Simulation summary

ZnPbSSe in P6_3mc, same cell size and shape as HgZnSSe / WC / computed lowest direct bandgap: 0.771 eV
Bi2SnZn in Pmmn / MACE-MPA-0 (machine-learned potential) / V/N: 28.2 Å³/atom
Fe3Ni4Co in I4/mmm, same cell size and shape as CoPt4Fe3 / HSE06 (remark: doubtful: the cells may be in different spin or electronic states, so their differences needn't come from the stated change) / DOS within ~0.4 eV of E_F: 0.407 states/eV per atom / electron spin polarization in an energy window around E_F: -35.78 %
Cu2YLaCa2Se6 in Pm / SevenNet-l3i5 (machine-learned potential) (remark: without LO-TO splitting) / top zone-centre optical mode: 197 cm⁻¹
tetragonal perovskite HfSrO3, [110] axis strained uniaxially by -0.75% / HSE06 (remark: doubtful) / reciprocal of the direction-averaged inverse hole effective mass: 2.090 m0
Zr3SnBa2O9 in P4/mmm / MACE-MPA-0 (machine-learned potential) / elastic modulus C44: 27.84 GPa / Poisson's ratio (Voigt–Reuss–Hill average): 0.341 / longitudinal sound velocity v_l (polycrystalline): 6.237 km/s / shear sound speed (polycrystalline): 3.062 km/s / Θ_D (elastic): 413.4 K
ZnPtRuTi in F-43m / MACE-MPA-0 (machine-learned potential) / Θ_D (elastic): 307.8 K
Ru2BaSiP in I4mm / PET-OMat-S (machine-learned potential) / G_Hill: 48.52 GPa / VRH-averaged elastic modulus E: 119.6 GPa / elastic modulus C11: 186.7 GPa / elastic modulus C12: 78.29 GPa / elastic modulus C13: 39.01 GPa / elastic modulus C33: 74.46 GPa